DFT results

1. PtNiO4 in I41md: r2SCAN+U field gradient Vzz (Ni) 1.28 ×10²¹ V/m², field gradient's asymmetry (Ni) 0.97, quadrupole coupling size (Ni) 5.03 MHz, highest NQR line (Ni) 2.88 MHz
2. SnLiKSe2 in C2/m: r2SCAN+rVV10 field gradient Vzz (K) -2.24 ×10²¹ V/m², field gradient's asymmetry (K) 0.29, quadrupole coupling size (K) 3.26 MHz, highest NQR line (K) 1.65 MHz, field gradient Vzz (Li) 0.048 ×10²¹ V/m², field gradient's asymmetry (Li) 0.61
3. Mg2CdSeS2 in Cmc21: r2SCAN+rVV10 field gradient Vzz (Mg) 0.36 ×10²¹ V/m², field gradient's asymmetry (Mg) 0.12, quadrupole coupling size (Mg) 1.72 MHz, highest NQR line (Mg) 0.514 MHz, field gradient Vzz (Cd) 1.78 ×10²¹ V/m², field gradient's asymmetry (Cd) 0.88
4. Sc2Pd2Au in P4/mbm: r2SCAN meta-GGA field gradient Vzz (Sc) 2.34 ×10²¹ V/m², field gradient's asymmetry (Sc) 0.11, quadrupole coupling size (Sc) 12.5 MHz, highest NQR line (Sc) 2.67 MHz, field gradient Vzz (Pd) 10.7 ×10²¹ V/m², field gradient's asymmetry (Pd) 0.55
5. CuPd6Cr in P4/mmm: r2SCAN meta-GGA field gradient Vzz (Cr) 1.20 ×10²¹ V/m², field gradient's asymmetry (Cr) 0.00, quadrupole coupling size (Cr) 4.35 MHz, highest NQR line (Cr) 2.18 MHz, field gradient Vzz (Cu) 0.27 ×10²¹ V/m², field gradient's asymmetry (Cu) 0.00
6. Bi2In2Ca in I4/mmm: r2SCAN+rVV10 field gradient Vzz (Ca) 1.88 ×10²¹ V/m², field gradient's asymmetry (Ca) 0.00, quadrupole coupling size (Ca) 1.85 MHz, highest NQR line (Ca) 0.397 MHz, field gradient Vzz (In) 13.5 ×10²¹ V/m², field gradient's asymmetry (In) 0.00
7. Y12Co6Zn in Im-3: r2SCAN meta-GGA field gradient Vzz (Zn) 0.00 ×10²¹ V/m²
8. C8H16CuIN2 in C2221: r2SCAN+rVV10 field gradient Vzz (N) -7.36 ×10²¹ V/m², field gradient's asymmetry (N) 0.24, quadrupole coupling size (N) 3.64 MHz, highest NQR line (N) 2.94 MHz, field gradient Vzz (Cu) 12.1 ×10²¹ V/m², field gradient's asymmetry (Cu) 0.08
9. TiTa2Nb6 in C2/m: r2SCAN meta-GGA field gradient Vzz (Ti) 0.67 ×10²¹ V/m², field gradient's asymmetry (Ti) 0.91, quadrupole coupling size (Ti) 4.00 MHz, highest NQR line (Ti) 0.781 MHz, field gradient Vzz (Ta) 1.74 ×10²¹ V/m², field gradient's asymmetry (Ta) 0.45
10. InSr5Ge2 in I4/mcm: r2SCAN meta-GGA field gradient Vzz (In) -12.7 ×10²¹ V/m², field gradient's asymmetry (In) 0.00, quadrupole coupling size (In) 237 MHz, highest NQR line (In) 39.5 MHz, field gradient Vzz (Ge) 10.9 ×10²¹ V/m², field gradient's asymmetry (Ge) 0.45
11. Ta2Ca2O7 in C2/m: r2SCAN meta-GGA field gradient Vzz (Ca) -1.76 ×10²¹ V/m², field gradient's asymmetry (Ca) 0.72, quadrupole coupling size (Ca) 1.74 MHz, highest NQR line (Ca) 0.352 MHz, field gradient Vzz (Ta) 11.3 ×10²¹ V/m², field gradient's asymmetry (Ta) 0.53
12. Cr4BeCuS8 in F-43m: r2SCAN meta-GGA field gradient Vzz (Cu) 0.00 ×10²¹ V/m², field gradient Vzz (Be) 0.00 ×10²¹ V/m², field gradient Vzz (Cr) -0.47 ×10²¹ V/m², field gradient's asymmetry (Cr) 0.00, quadrupole coupling size (Cr) 1.70 MHz, highest NQR line (Cr) 0.852 MHz